Simulation summary

Task: estimate the PET-OMat-S (machine-learned potential) result for LiAlGe (lithium aluminum germanide) (space group P4/nmm, #129).
Answer: lowest Γ-point phonon frequency excluding acoustic modes (imaginary reported as negative) 72.57 cm^-1

Task: estimate the r²SCAN result for face-centered cubic Ir.
Answer: Debye temperature ΘD from the average sound velocity 444.9 K
As measured, it has a Debye temperature of 425 K (A1).

Q: What does SevenNet-l3i5 (machine-learned potential) give for rock-salt TaC (space group Fm-3m, #225) (+0.5% biaxial strain parallel to (001))?
A: The lowest Γ-point phonon frequency excluding acoustic modes (imaginary reported as negative) is 479.9 cm^-1.

Q: What does GGA-PBEsol give for AlBN2 (space group R3m, #160) (+0.5% strain applied along the [0001] axis)?
A: The cell parameter a is 2.844 Å, the length of lattice vector c is 14.08 Å, the ρ is 3.322 g/cm^3, the mean nearest-neighbour (NN) spacing is 1.645 Å, the minimum first-shell distance around Al is 1.806 Å and the d_max from Al to its first coordination shell is 1.888 Å.